DFT results

| crystal | space group | theory | result |
|---|---|---|---|
| BaNi2Fe2N4 | P21/m | DFT (r2SCAN) | volume per atom 13 Å³/atom |
| Ba2V3(PF6)F18 | P1, No. 1 | GW (G0W0@r²SCAN) | calculated electronic band gap 7.3 eV |